DFT results

Task: estimate the ωB97M-V//ωB97X-D3(BJ) result for the gas-phase dissociation Ge(OH)(iPr-amd) → Ge(OH) + iPr-amd (iPr-amd: N,N'-diisopropylacetamidinato) (remark: not checked against measurements).
Answer: D_0 3.71 eV